DFT results

1. adsorbate-free Ir (111) facet, surface Ir atom (bonded to 9 Ir, and to Cl of the adsorbate; 0.1 Å above the adsorbate-free surface's top heavy atom; one of 4 alike) beside intact adsorbed SnCl4, surface coverage 0.98 nm⁻²: r2SCAN on r2SCAN+rVV10 geometries (remark: partly dissociated, with a bond stretched by over 18%; at best metastable, as a reacted form is lower) ground-state Bader charge of Ir 0.12 e, q_Bader(Ir) with the core hole (hole charge included) -0.05 e